Calculated properties

formula & symmetry & system & functional & result \\
\hline
anti-CdCl2-type cesium monoxide (11$\bar{2}$0) & - & t$_{film}$ = 6.2 Å & r²SCAN & surface energy 0.25 J/m² \\
Al5AsSb4 & R3m & - & r2SCAN+D3(BJ) & hole mass (harmonic mean over directions) 0.219 m_e \\
Al$_4$AsP$_2$Sb & Amm2 & - & GGA-PBEsol & hole mass (harmonic mean over directions) 0.260 m_e; energy of mixing from Al4As3Sb and Al4P3Sb in the Amm2 structure 0.323 meV/atom \\
RuPdSi$_4$ & R$\bar{3}$m & - & GGA-PBE & density of states within about 0.4 eV of the Fermi level 0.355 states/eV per atom \\